Calculated properties

Calculations on an Al atom (bonded to 3 C, and to N of the surface) of intact adsorbed AlMe3 on NH₂-terminated AlN(0001) with NH₃ replacing NH₂ on one in four of the top Al atoms (adsorbed at a surface density of 1.00 × 10¹⁴ per cm²) with HSE06 ΔSCF on r²SCAN+rVV10 geometries (remark: its lab check passed, but had no case like this; the slab has an unscreened polarization field; the slab's own field lowers the top's lines by roughly 0.55 eV against the substrate's; its calibration, in a metal, may not carry over) yield an Al 2p3/2 binding energy (referenced to the vacuum level of the adsorbate-free surface, calibrated to one measured line) of 76.21 eV.